DFT results

Ga2Li2O3Te (C2); HSE06 hybrid DFT; calculated minimum direct band gap 3.021 eV; reciprocal of the direction-averaged inverse hole effective mass 1.357 mₑ
Cu3Pd2Rh (P4/mmm); r2SCAN meta-GGA; density ρ 10.64 g/cm³; average nearest-neighbor distance 2.616 angstrom; lattice parameter along the a axis 2.723 angstrom; c 10.66 angstrom; average Cu-site bond length (12 nearest neighbors) 2.654 angstrom
FeGaU (P-62m), [0001] axis strained uniaxially by +1.6%; DFT (PBEsol); mean strain normal to the load axis -0.649 %
Au2Ni3PdTa2 (C222); HISS; calculated bandgap 0.00 eV
Pt5Ru (C2/m), under an applied pressure of 16 GPa; HSE06 hybrid DFT; DOS within ~0.2 eV of E_F 0.939 states/eV per atom
C7H3ClN2O2 (P-1), under an applied pressure of 1.5 GPa; GW (G0W0@HSE06); calculated minimum direct band gap 5.804 eV
Fe4Ni3Pt (C2), under uniaxial strain of +4.5% in the [100] direction, other dimensions fixed; PET-OMat-S (machine-learned potential); strain energy per atom 20.23 meV/atom; uniaxial stress σ (positive in tension) 11.25 GPa
Ga5NiSc (P4/mmm); mBEEF; cell volume per atom 16.0 Å^3/atom
Br2CsH (I4/mcm); HSE06 hybrid DFT; B_0 9 GPa
Be2CdMgTe4 (P3m1); DFT (PBEsol); cell volume per atom 27.6 Å^3/atom
CrMnReTa4W (Pmm2); WC; DOS within ~0.4 eV of E_F 0.588 states/eV per atom
S2SeTe3Zr3 (R3); r2SCAN+D3(BJ); heat of formation -1.41 eV/atom